Computed values

compound & space group & system & functional & result \\
\hline
tetragonal NiCuAl2 (110) & P4/mmm & 6.1 Å film & GGA-PBEsol & E_vac − E_F 4.73 eV \\
monoclinic FeCo3Ni2 & C2/m & - & GGA-PBEsol & mean atomic volume 10.5 Å3/atom \\